Relaxed structures from a DFT study of Au on Si's site in SiC (P63mc); 4H polytype, on the hexagonal site of Si

They can include metastable forms, forms that only their symmetry keeps from distorting, and reference structures, such as a clean host or a free molecule. Many lattices were held, and may come from another functional. Learned potentials proposed many of the starting structures, and made any amorphous part.

A supercell with the defect (1 Au, 80 C and 79 Si atoms, net moment 3 μB), relaxed in HSE06:
160
Lattice="-6.1558 10.6622 0 7.6948 -2.6655 -10.0772 -12.3116 -5.3311 0" pbc="T T T"
Si -4.639 2.652 -10.05
Si -1.517 2.654 -10.048
Si -3.077 5.355 -10.048
C -6.157 -5.33 -8.19
C -3.076 -5.331 -8.191
C -7.695 -2.665 -8.189
C -4.616 -2.662 -8.191
C -1.537 -2.664 -8.19
C 1.539 -2.663 -8.186
C 4.616 -2.666 -8.191
C -9.235 0 -8.187
C -6.162 0.001 -8.194
C -3.075 0.005 -8.193
C 0.001 0.001 -8.186
C 3.074 0.002 -8.193
C -10.774 2.665 -8.189
C -7.698 2.661 -8.193
C -4.629 2.659 -8.162
C -1.525 2.661 -8.16
C 1.541 2.665 -8.185
C -6.151 5.333 -8.194
C -3.076 5.346 -8.161
C 0 5.332 -8.186
Si -4.617 -6.221 -7.564
Si -6.157 -3.552 -7.564
Si -3.076 -3.552 -7.565
Si 0 -3.554 -7.559
Si -7.697 -0.89 -7.559
Si -4.618 -0.878 -7.573
Si -1.54 -0.887 -7.559
Si 1.536 -0.888 -7.558
Si 4.609 -0.891 -7.572
Si -9.237 1.777 -7.559
Si -3.078 1.778 -7.552
Si 3.079 1.777 -7.558
Si -7.688 4.437 -7.573
Si -4.617 4.443 -7.552
Si 1.538 4.442 -7.556
Si -0.002 7.109 -7.558
Si -6.165 1.772 -7.55
Si 0.008 1.773 -7.544
Si -1.537 4.445 -7.55
Si -3.079 7.117 -7.546
C -7.716 -6.23 -5.687
C -9.235 -3.555 -5.662
C -6.159 -3.552 -5.669
C -3.078 -3.552 -5.67
C -10.773 -0.888 -5.661
C -7.696 -0.889 -5.662
C -4.618 -0.866 -5.689
C -1.543 -0.888 -5.663
C 1.531 -0.89 -5.663
C -12.314 1.778 -5.662
C -9.236 1.778 -5.662
C -6.16 1.775 -5.66
C -3.076 1.781 -5.659
C 0.003 1.775 -5.653
C -10.774 4.441 -5.669
C -7.677 4.433 -5.689
C -4.614 4.442 -5.66
C -1.537 4.445 -5.657
C -6.158 7.107 -5.663
C -3.083 7.11 -5.655
Si -6.172 -5.339 -5.076
Si -4.617 -2.646 -5.078
Si -9.218 5.324 -5.078
Si -10.771 -2.665 -5.036
Si -7.695 -2.666 -5.039
Si -1.54 -2.665 -5.04
Si -12.31 0.003 -5.037
Si -9.234 0.001 -5.039
Si -6.158 0.003 -5.042
Si -3.078 0.007 -5.041
Si -0.003 0 -5.036
Si 3.07 -0.001 -5.043
Si -10.774 2.667 -5.04
Si -7.694 2.665 -5.042
Si -4.617 2.666 -5.039
Si -1.536 2.669 -5.036
Si -6.15 5.33 -5.042
Si -3.076 5.331 -5.037
Si -4.621 7.998 -5.037
Si -1.544 7.996 -5.039
C -9.267 -5.335 -3.152
C -4.615 -2.441 -3.233
C -6.163 0.02 -3.152
C -3.067 0.027 -3.151
C -7.68 2.649 -3.152
C -12.508 5.217 -3.232
C -9.038 5.221 -3.234
C -6.125 5.329 -3.151
C -10.774 -2.665 -3.147
C -7.699 -2.665 -3.148
C -12.308 0 -3.148
C -9.234 -0.001 -3.148
C -0.009 -0.001 -3.147
C -13.868 2.64 -3.15
C -10.774 2.663 -3.148
C -4.614 2.666 -3.15
C -1.534 2.674 -3.148
C -3.073 5.324 -3.149
C -7.693 7.998 -3.149
C -4.621 7.994 -3.148
Si -10.788 -4.442 -2.52
Si -7.732 -4.442 -2.517
Si -12.309 -1.773 -2.519
Si -9.236 -1.776 -2.519
Si -6.174 -1.753 -2.514
Si -3.057 -1.746 -2.517
Si -13.852 0.876 -2.519
Si -10.771 0.886 -2.519
Si -7.697 0.887 -2.517
Si -4.615 0.893 -2.52
Si -1.534 0.902 -2.519
Si -12.328 3.522 -2.516
Si -9.222 3.526 -2.514
Si -15.396 3.55 -2.522
Si -6.15 3.554 -2.52
Si -3.076 3.552 -2.52
Au -10.773 6.221 -2.532
Si -7.657 6.222 -2.516
Si -4.602 6.219 -2.519
Si -6.156 8.887 -2.518
C -10.776 -4.442 -0.624
C -12.309 -1.775 -0.623
C -9.232 -1.777 -0.623
C -6.153 -1.773 -0.622
C -13.85 0.886 -0.623
C -10.77 0.89 -0.623
C -7.694 0.889 -0.622
C -4.616 0.889 -0.624
C -1.538 0.891 -0.623
C -15.392 3.552 -0.626
C -12.315 3.551 -0.622
C -9.228 3.554 -0.622
C -6.155 3.555 -0.624
C -3.077 3.554 -0.624
C -13.855 6.217 -0.623
C -7.689 6.218 -0.621
C -4.613 6.219 -0.622
C -9.232 8.889 -0.623
C -6.156 8.885 -0.622
C -10.771 6.22 -0.398
Si -10.773 -2.666 -0.004
Si -7.692 -2.667 -0.004
Si -12.311 0 -0.003
Si -9.233 0 -0.002
Si -6.156 0.002 0.001
Si -3.078 0.002 -0.003
Si -0.002 -0.001 -0.002
Si -13.856 2.662 -0.004
Si -10.771 2.668 -0.004
Si -7.692 2.664 0
Si -4.618 2.666 -0.004
Si -1.538 2.667 -0.003
Si -15.395 5.327 -0.004
Si -6.151 5.329 0.001
Si -3.078 5.329 -0.002
Si -7.696 7.996 0
Si -4.618 7.995 -0.001

A supercell with the defect (1 Au, 80 C and 79 Si atoms, net moment 1 μB), relaxed in HSE06:
160
Lattice="-6.1558 10.6622 0 7.6948 -2.6655 -10.0772 -12.3116 -5.3311 0" pbc="T T T"
Si 0.003 -0.002 -10.076
Si -4.64 2.65 -10.05
Si 1.544 2.663 -10.076
Si -1.515 2.652 -10.047
Si -3.076 5.353 -10.05
C -6.157 -5.33 -8.19
C -3.076 -5.331 -8.191
C -7.695 -2.665 -8.189
C -4.616 -2.662 -8.191
C -1.537 -2.664 -8.19
C 1.539 -2.664 -8.186
C 4.616 -2.667 -8.192
C -9.235 0 -8.187
C -6.162 0.001 -8.194
C -3.074 0.005 -8.193
C 0.001 0 -8.185
C 3.074 0.002 -8.193
C -10.774 2.665 -8.189
C -7.698 2.661 -8.193
C -4.629 2.658 -8.162
C -1.524 2.66 -8.159
C 1.542 2.665 -8.184
C -6.151 5.333 -8.193
C -3.076 5.345 -8.162
C 0 5.332 -8.186
Si -4.617 -6.221 -7.563
Si -6.158 -3.552 -7.563
Si -3.076 -3.552 -7.564
Si 0 -3.554 -7.559
Si -7.697 -0.89 -7.559
Si -4.618 -0.878 -7.574
Si -1.54 -0.888 -7.559
Si 1.537 -0.889 -7.558
Si 4.609 -0.891 -7.571
Si -9.237 1.777 -7.558
Si -3.077 1.777 -7.552
Si 3.079 1.776 -7.558
Si -7.688 4.438 -7.572
Si -4.617 4.443 -7.553
Si 1.539 4.442 -7.556
Si -0.002 7.109 -7.558
Si -6.166 1.772 -7.549
Si 0.009 1.772 -7.543
Si -1.536 4.444 -7.549
Si -3.079 7.116 -7.546
C -7.715 -6.229 -5.688
C -9.235 -3.555 -5.662
C -6.159 -3.551 -5.669
C -3.078 -3.551 -5.669
C -10.773 -0.889 -5.66
C -7.696 -0.889 -5.662
C -4.618 -0.865 -5.691
C -1.543 -0.888 -5.663
C 1.532 -0.89 -5.663
C -12.314 1.779 -5.661
C -9.236 1.778 -5.662
C -6.16 1.776 -5.659
C -3.076 1.782 -5.659
C 0.003 1.775 -5.652
C -10.774 4.442 -5.667
C -7.678 4.433 -5.688
C -4.614 4.442 -5.66
C -1.537 4.445 -5.657
C -6.158 7.107 -5.663
C -3.083 7.109 -5.656
Si -6.173 -5.338 -5.073
Si -4.617 -2.644 -5.078
Si -9.219 5.325 -5.073
Si -10.771 -2.665 -5.035
Si -7.695 -2.665 -5.04
Si -1.54 -2.665 -5.04
Si -12.31 0.003 -5.037
Si -9.234 0.001 -5.039
Si -6.157 0.003 -5.043
Si -3.078 0.007 -5.042
Si -0.003 -0.001 -5.036
Si 3.071 -0.002 -5.043
Si -10.774 2.668 -5.039
Si -7.694 2.665 -5.042
Si -4.617 2.666 -5.039
Si -1.536 2.669 -5.036
Si -6.151 5.33 -5.041
Si -3.076 5.331 -5.037
Si -4.62 7.997 -5.037
Si -1.544 7.996 -5.039
C -9.267 -5.335 -3.152
C -4.615 -2.444 -3.233
C -6.163 0.02 -3.153
C -3.067 0.027 -3.152
C -7.681 2.65 -3.152
C -12.506 5.22 -3.228
C -9.041 5.223 -3.227
C -6.126 5.329 -3.151
C -10.774 -2.665 -3.147
C -7.699 -2.665 -3.148
C -12.308 0 -3.148
C -9.235 -0.001 -3.148
C -0.009 0 -3.147
C -13.868 2.641 -3.15
C -10.774 2.663 -3.148
C -4.614 2.666 -3.15
C -1.534 2.674 -3.147
C -3.073 5.324 -3.149
C -7.693 7.998 -3.149
C -4.62 7.994 -3.148
Au -10.774 6.223 -2.552
Si -10.788 -4.442 -2.519
Si -7.733 -4.441 -2.517
Si -12.309 -1.773 -2.519
Si -9.236 -1.776 -2.519
Si -6.174 -1.754 -2.515
Si -3.057 -1.747 -2.518
Si -13.852 0.876 -2.519
Si -10.771 0.887 -2.519
Si -7.697 0.887 -2.517
Si -4.615 0.893 -2.52
Si -1.535 0.902 -2.519
Si -12.327 3.523 -2.516
Si -9.222 3.527 -2.513
Si -15.395 3.551 -2.522
Si -6.149 3.554 -2.52
Si -3.075 3.552 -2.52
Si -7.656 6.223 -2.514
Si -4.602 6.219 -2.519
Si -6.155 8.887 -2.518
C -10.776 -4.442 -0.623
C -12.309 -1.776 -0.623
C -9.232 -1.777 -0.623
C -6.153 -1.774 -0.623
C -13.85 0.885 -0.623
C -10.77 0.889 -0.623
C -7.693 0.888 -0.622
C -4.616 0.889 -0.624
C -1.538 0.891 -0.623
C -12.315 3.55 -0.622
C -15.392 3.552 -0.626
C -9.227 3.552 -0.621
C -6.154 3.554 -0.624
C -3.077 3.553 -0.623
C -13.855 6.217 -0.623
C -7.688 6.218 -0.62
C -4.613 6.219 -0.622
C -9.232 8.888 -0.624
C -6.156 8.885 -0.622
C -10.77 6.216 -0.392
Si -10.773 -2.666 -0.003
Si -7.692 -2.667 -0.004
Si -12.311 0 -0.003
Si -9.233 -0.001 -0.002
Si -6.155 0.001 0
Si -3.078 0.001 -0.003
Si -0.002 -0.001 -0.001
Si -13.857 2.662 -0.004
Si -10.771 2.667 -0.003
Si -4.618 2.666 -0.004
Si -1.538 2.666 -0.003
Si -15.395 5.327 -0.004
Si -3.077 5.329 -0.002
Si -7.695 7.995 0.001
Si -4.618 7.995 -0.001
